WOCl$_4$_ad on the Si termination of tetragonal WSi$_2$(112) already bearing O adatoms at an areal density of 12.1 nm⁻², 1.24 nm² cell | rev-vdW-DF2 (remark: may include a further rebuilding of the surface; a rough estimate, and no saddle) | energy to press the molecule through the layer, relative to the gas 1.62 eV